| Formula | System | Theory | Remark | Thermochemical reaction threshold ΔE(0 K) [eV] |
|---|---|---|---|---|
| the gas-phase dissociative ionization e⁻ + SiOI → SiI⁺ + O + 2 e⁻ | - | CCSD(T)//ωB97X-D3(BJ) | not checked against measurements | 12.78 |
| the gas-phase dissociative electron attachment e⁻ + Fe(CO)3(PH3) → Fe(CO)2(PH3)⁻ + CO | - | PBE0-D3(BJ)//ωB97X-D3(BJ) | not checked against measurements; the double hybrid and the other functionals disagree; a ground state's spin is unsure | 0.63 |
| gas-phase dissociative ionization e⁻ + InHEt → InH + C2H5⁺ + 2 e⁻ | - | CCSD(T)//ωB97X-D3(BJ) | not checked against measurements | 8.97 |
| reaction SiH2(OH)2(g) + e⁻ → SiH2(OH)⁺(g) + OH(g) + 2e⁻ | - | CCSD(T)//ωB97X-D3(BJ) | not checked against measurements | 12.91 |
| the gas-phase ion-pair formation e⁻ + SO(OH)2 → S(OH)2⁺ + O⁻ + e⁻ | parent molecule: sulfurous acid | PBE0-D3(BJ)//ωB97X-D3(BJ) | not checked against measurements | 12.24 |
| dissociative attachment of a free electron to TiF2(NH3) (gas phase, products TiF(NH3)⁻ and F) | - | CCSD(T)//ωB97X-D3(BJ) | not checked against measurements; spin-contaminated | 6.21 |
| gas-phase dissociative electron attachment e⁻ + butyrolactone → C4H5O2 (SMILES O=C1[CH]CCO1) + H⁻ | parent molecule: γ-butyrolactone | B2GP-PLYP-D3(BJ)//ωB97X-D3(BJ) | not checked against measurements | 3.44 |
| the gas-phase dissociative ionization e⁻ + GaCl(AsH3) → GaCl⁺ + AsH3 + 2 e⁻ | - | ωB97M-V//ωB97X-D3(BJ) | not checked against measurements | 10.02 |